{"compound": "AlCoCl6", "space_group": "C2/c", "method": "r2SCAN+rVV10", "ρ [g/cm^3]": 2.972, "⟨dNN⟩ [Å]": 2.269, "a-axis length [Å]": 11.59, "unit cell dimension b [Å]": 10.06, "cell parameter along the c axis [Å]": 5.811, "β (conventional cell) [deg]": 100.1}